DFT results

BiSbTe$_{3}$ (space group R3m, No. 160) by rev-vdW-DF2 => formation energy -0.17 eV/atom
Nb$_{3}$MoCo$_{3}$ (space group P6mm, No. 183) by PET-OMat-S (machine-learned potential) => formation energy -0.11 eV/atom
Ru$_{4}$Cu$_{3}$O$_{12}$ (space group Im$\bar{3}$, No. 204) by SevenNet-0 (machine-learned potential) => formation energy -0.84 eV/atom
UAsTe (space group P4/nmm, No. 129) by PBEsol => formation energy -0.57 eV/atom
Pt$_{5}$Cu (space group P4/mmm, No. 123) by vdW-DF3-opt2 (remark: doubtful: it includes the strain energy of another functional's geometry) => formation energy -0.04 eV/atom
In$_{2}$Te$_{2}$S$_{3}$ (space group C2/m, No. 12) by LDA (remark: doubtful: it includes the strain energy of another functional's geometry) => formation energy -0.29 eV/atom
W$_{2}$IrRh (space group P4/mmm, No. 123) by PET-OMat-S (machine-learned potential) => formation energy -0.22 eV/atom
NbPdTe2 (space group P21/c) by r²SCAN+D3(BJ) => formation energy -0.48 eV/atom